First-principles data

Crystal & System & Theory & Remark & Result \\
\hline
wurtzite GaN co-doped with Zn (16.7% of cation sites) and Zr (16.7% of cation sites) & (0001) film, biaxial strain ε = -2%, one Ga$_{32}$Zn$_{8}$Zr$_{8}$N$_{48}$ quasirandom cell, no domain walls & r2SCAN+rVV10 & this method missed its lab check & piezoelectric charge constant d$_{33}$,f of a clamped film, perpendicular to the film plane 3.93 pm/V \\
CH$_{3}$C(CH)C(CH$_{2}$)CH$_{3}$(a) → CH$_{3}$C(CH)C(CH)CH$_{3}$(a) + H(a) on the Ru(10$\bar{1}$1) facet & - & harmonic transition-state theory on r2SCAN+rVV10//rev-vdW-DF2 & the same calculation in rev-vdW-DF2 missed its lab check on barriers & log₁₀ of the forward rate constant k$_{f}$ (s⁻¹) at 200 °C 10.4; log₁₀ of the forward rate constant k$_{f}$ (s⁻¹) at 300 °C 10.9; log₁₀ of the forward rate constant k$_{f}$ (s⁻¹) at 400 °C 11.2; base-10 logarithm of the per-site reverse rate constant in s⁻¹ at 300 °C and unit coverages 4.2 \\